First-principles data

As dangling bond (backed by two Ga and one As) with S in place of the As near the interface of Al2O3 on As-terminated GaAs(001), in GaAs, 1.2 Å from the lower As-terminated GaAs(001)/Al2O3 interface (no. 2); DFT-HSE06 (remark: one site in one model; this method missed its lab check); Fermi contact coupling of 75As at the atom carrying the most spin, charge state -1: 270.1 MHz